Computed values

| Formula | Space group | Case | Method | Result |
|---|---|---|---|---|
| KSbSe₂ | C2/c | temperature: 600, bands: hse06, doping: 21 | Boltzmann transport at a constant relaxation time (r2SCAN's bands fitted to HSE06's, with spin-orbit coupling) | thermopower at 600 K for electron doping of 10²¹ cm⁻³ within the constant scattering time approximation -99 uV/K; electron conductivity effective mass at n = 10²¹ cm⁻³ and 600 K 0.70 m_0; N_v*K* (n-type, n = 10²¹ cm⁻³, T = 600 K) 4.1; maximum n-type power factor at 600 K (τ = 10 fs) 40.4 μW/(cm K²); (S²σ)_max for electron doping along the highest-PF axis (CRTA, τ = 10 fs, T = 600 K) 60.2 μW/(cm K²); ratio of the maximum n-type power factor along the best axis to the worst-axis power factor at the same carrier concentration and 600 K 31.4 |
| arsenious sulfide (As₂S₃) | P3̄m1 | temperature: 600, bands: hse06, doping: 21 | Boltzmann transport at a constant relaxation time (r2SCAN's bands fitted to HSE06's, with spin-orbit coupling) | thermopower at 600 K for electron doping of 10²¹ cm⁻³ within the constant scattering time approximation -113 uV/K; electron conductivity effective mass at n = 10²¹ cm⁻³ and 600 K 0.80 m_0; N_v*K* (n-type, n = 10²¹ cm⁻³, T = 600 K) 4.3; maximum n-type power factor at 600 K (τ = 10 fs) 45.4 μW/(cm K²); (S²σ)_max for electron doping along the highest-PF axis (CRTA, τ = 10 fs, T = 600 K) 61.6 μW/(cm K²); ratio of the maximum n-type power factor along the best axis to the worst-axis power factor at the same carrier concentration and 600 K 4.4 |
| KHf₂SbSe₆ | P3̄1m | temperature: 600, bands: hse06, doping: 21 | Boltzmann transport at a constant relaxation time (r2SCAN's bands fitted to HSE06's, with spin-orbit coupling) | thermopower at 600 K for electron doping of 10²¹ cm⁻³ within the constant scattering time approximation -174 uV/K; electron conductivity effective mass at n = 10²¹ cm⁻³ and 600 K 3.01 m_0; N_v*K* (n-type, n = 10²¹ cm⁻³, T = 600 K) 1.4; maximum n-type power factor at 600 K (τ = 10 fs) 28.3 μW/(cm K²); (S²σ)_max for electron doping along the highest-PF axis (CRTA, τ = 10 fs, T = 600 K) 41.9 μW/(cm K²); ratio of the maximum n-type power factor along the best axis to the worst-axis power factor at the same carrier concentration and 600 K 24.6 |
| hexagonal strontium nickelate | - | temperature: 600, bands: hse06, doping: 21 | Boltzmann transport at a constant relaxation time (r2SCAN's bands fitted to HSE06's, with spin-orbit coupling) | thermopower at 600 K for electron doping of 10²¹ cm⁻³ within the constant scattering time approximation -191 uV/K; electron conductivity effective mass at n = 10²¹ cm⁻³ and 600 K 2.18 m_0; N_v*K* (n-type, n = 10²¹ cm⁻³, T = 600 K) 2.9; maximum n-type power factor at 600 K (τ = 10 fs) 46.9 μW/(cm K²); (S²σ)_max for electron doping along the highest-PF axis (CRTA, τ = 10 fs, T = 600 K) 75.9 μW/(cm K²); ratio of the maximum n-type power factor along the best axis to the worst-axis power factor at the same carrier concentration and 600 K 2.3 |
| RhPTe | Pbca | temperature: 600, bands: hse06, doping: 21 | Boltzmann transport at a constant relaxation time (r2SCAN's bands fitted to HSE06's, with spin-orbit coupling) | thermopower at 600 K for electron doping of 10²¹ cm⁻³ within the constant scattering time approximation -110 uV/K; electron conductivity effective mass at n = 10²¹ cm⁻³ and 600 K 0.99 m_0; N_v*K* (n-type, n = 10²¹ cm⁻³, T = 600 K) 2.9; maximum n-type power factor at 600 K (τ = 10 fs) 34.8 μW/(cm K²); (S²σ)_max for electron doping along the highest-PF axis (CRTA, τ = 10 fs, T = 600 K) 44.7 μW/(cm K²); ratio of the maximum n-type power factor along the best axis to the worst-axis power factor at the same carrier concentration and 600 K 1.7 |
| MgS₂ | Pa3̄ | temperature: 600, bands: hse06, doping: 21 | Boltzmann transport at a constant relaxation time (r2SCAN's bands fitted to HSE06's, with spin-orbit coupling) | thermopower at 600 K for electron doping of 10²¹ cm⁻³ within the constant scattering time approximation -154 uV/K; electron conductivity effective mass at n = 10²¹ cm⁻³ and 600 K 0.95 m_0; N_v*K* (n-type, n = 10²¹ cm⁻³, T = 600 K) 6.1; maximum n-type power factor at 600 K (τ = 10 fs) 70.8 μW/(cm K²); (S²σ)_max for electron doping along the highest-PF axis (CRTA, τ = 10 fs, T = 600 K) 70.8 μW/(cm K²); ratio of the maximum n-type power factor along the best axis to the worst-axis power factor at the same carrier concentration and 600 K 1.0 |
| pyrite-type platinum diphosphide | - | temperature: 600, doping: 21 | a constant relaxation time in r2SCAN with spin-orbit coupling | thermopower at 600 K for electron doping of 10²¹ cm⁻³ within the constant scattering time approximation -170 uV/K; CRTA Seebeck coefficient α at a p-type doping level of 10²¹ cm⁻³ and 600 K 81 uV/K |